Calculated properties

r2SCAN+rVV10 predicts that V<sub>O</sub><sup>×</sup> (next to 1 W) in hexagonal tungsten trioxide (P6<sub>3</sub>/mcm) (24-atom supercell) (remark: doubtful) has a cell spin magnetic moment of 0.420 μ_B and a maximum local spin moment of 0.054 μ_B.
WC predicts that La<sub>Ti</sub> in monoclinic F<sub>5</sub>GaTi (C2/c) (substituted fraction x = 1/4) has a cell spin magnetic moment of 1 μ_B and a maximum local spin moment of 0.386 μ_B.
DFT-r2SCAN predicts that In<sub>Mg</sub> (site 1 of 2) in rhombohedral Mg<sub>2</sub>MnO<sub>6</sub>Pb (R3) (substituted fraction x = 1/8) (remark: doubtful: the moment doesn't fit the electron count, so bands are partly filled on this k-mesh) has a cell spin magnetic moment of 12.33 μ_B and a maximum local spin moment of 2.765 μ_B.
r2SCAN+D3(BJ)-ATM gives Bi<sub>Ag</sub> in chalcopyrite silver gallium sulfide (25% Bi substitution) (remark: doubtful: the moment doesn't fit the electron count, so bands are partly filled on this k-mesh) a cell spin magnetic moment of 0.896 μ_B and a maximum local spin moment of 0.298 μ_B.
DFT (LDA) predicts that S<sub>O</sub> in orthorhombic CaCu<sub>3</sub>O<sub>4</sub> (Cmmm) (25% S substitution) (remark: doubtful) has a cell spin magnetic moment of 0.000 μ_B and a maximum local spin moment of 0.000 μ_B.
BEEF-vdW gives Pd<sub>Co</sub> in L12-ordered CoPt<sub>3</sub> (substituted fraction x = 1/8) (remark: doubtful) a cell spin magnetic moment of 21.7 μ_B.
DFT-r2SCAN predicts that V<sub>Na</sub><sup>×</sup> in monoclinic MnNaO<sub>6</sub>Si<sub>2</sub> (C2/c) (40-atom supercell) has a cell spin magnetic moment of 15 μ_B and a maximum local spin moment of 3.448 μ_B.
mBEEF gives Sn<sub>Ga</sub> in monoclinic AlCaGaS<sub>4</sub> (C2/c) (substituted fraction x = 1/6) a cell spin magnetic moment of 0.999 μ_B and a maximum local spin moment of 0.254 μ_B.
DFT-PBEsol predicts that Te<sub>I</sub> (site 2 of 2) in rhombohedral I<sub>6</sub>K<sub>2</sub>ScTl (R3) (substituted fraction x = 1/24) has a cell spin magnetic moment of 1 μ_B and a maximum local spin moment of 0.386 μ_B.
BLYP gives As<sub>Te</sub> (next to 6 Li and 3 Na) in hexagonal LiNaTe (P-62m) (substituted fraction x = 1/9) (remark: doubtful) a cell spin magnetic moment of 0.257 μ_B and a maximum local spin moment of 0.116 μ_B.
optPBE-vdW predicts that Se<sub>O</sub> in rhombohedral IrO<sub>6</sub>Sr<sub>4</sub> (R-3c) (substituted fraction x = 1/24) has a cell spin magnetic moment of 4 μ_B and a maximum local spin moment of 0.617 μ_B.
DFT-r2SCAN predicts that B<sub>C</sub> in monoclinic CLiO<sub>2</sub> (P2<sub>1</sub>/c) (substituted fraction x = 1/8) has a cell spin magnetic moment of 1 μ_B and a maximum local spin moment of 0.149 μ_B.
DFT (LDA) gives V<sub>Cd</sub><sup>×</sup> (site 2 of 4) in rhombohedral Cd<sub>4</sub>S<sub>6</sub>SeZn<sub>3</sub> (R3m) (42-atom supercell) (remark: doubtful) a cell spin magnetic moment of 0.372 μ_B and a maximum local spin moment of 0.090 μ_B.
r2SCAN-L predicts that V substituting for Ta in TaS2 (R-3m) (1 in 8) (remark: doubtful) has a cell spin magnetic moment of 2.682 μ_B.
BLYP predicts that V<sub>N</sub><sup>×</sup> (3-fold site) in hexagonal LaN<sub>3</sub>Zn<sub>3</sub> (P6<sub>3</sub>/mmc) (42-atom supercell) (remark: doubtful: the moment doesn't fit the electron count, so bands are partly filled on this k-mesh) has a cell spin magnetic moment of 0.871 μ_B and a maximum local spin moment of 0.173 μ_B.
r2SCAN+rVV10 predicts that Sb substituting for Ti in Rb2Cu2TiS4 (P42/mcm) (1 in 4) (remark: doubtful) has a cell spin magnetic moment of 0.333 μ_B and a maximum local spin moment of 0.092 μ_B.
rVV10 gives In<sub>Ge</sub> (next to 1 Ge and 3 P) in monoclinic AsGe<sub>3</sub>P<sub>2</sub> (C2/m) (substituted fraction x = 1/18) (remark: doubtful) a cell spin magnetic moment of 0.496 μ_B and a maximum local spin moment of 0.039 μ_B.
r2SCAN+D3(BJ) gives W substituting for Ga in wurtzite GaAs (P63mc) (1 in 24) a cell spin magnetic moment of 1 μ_B and a maximum local spin moment of 0.665 μ_B.
DFT-r2SCAN gives Ca<sub>Rb</sub><sup>×</sup> in rhombohedral rubidium calcium chloride (R3c) (40-atom supercell) a cell spin magnetic moment of 1 μ_B and a maximum local spin moment of 0.180 μ_B.
r2SCAN+rVV10 gives Fe substituting for Si in Sn6SiO8 (F-43m) (1 in 4) (remark: doubtful) a cell spin magnetic moment of 4 μ_B.
DFT-r2SCAN predicts that Lu<sub>Zr</sub> in t-zirconia (substituted fraction x = 1/8) has a cell spin magnetic moment of 0.969 μ_B and a maximum local spin moment of 0.060 μ_B.
DFT-r2SCAN gives Mg<sub>Te</sub><sup>×</sup> in monoclinic Mg<sub>2</sub>O<sub>5</sub>Te (C2/c) (48-atom supercell) a cell spin magnetic moment of 4 μ_B and a maximum local spin moment of 0.805 μ_B.
vdW-DF-C09 predicts that Cu<sub>Ga</sub> in 3C-gallium phosphide (substituted fraction x = 1/27) (remark: doubtful: the moment doesn't fit the electron count, so bands are partly filled on this k-mesh) has a cell spin magnetic moment of 0.740 μ_B and a maximum local spin moment of 0.123 μ_B.
r2SCAN+D3(BJ) predicts that In15Ga9Te12As2Se10 (Cm) (far pair) (remark: doubtful) has a cell spin magnetic moment of 0.444 μ_B and a maximum local spin moment of 0.057 μ_B.